DFT results

Calculations on a two-dimensional crystal of MnI2 (uniaxial strain εxx = +1%, x ∥ shortest lattice vector) with GGA-PBE yield a valence band maximum below the vacuum level of 5.33 eV. Calculations on a sheet of Bi2Se3 with r²SCAN yield a valence band maximum below the vacuum level of 6.23 eV. Calculations on a two-dimensional crystal of GeSb2SeTe3 (ε_biax = -2.4% in plane) with GGA-PBEsol (remark: doubtful) yield a valence band maximum below the vacuum level of 4.74 eV. Calculations on a sheet of InSe with GGA-PBE yield a valence band maximum below the vacuum level of 5.95 eV.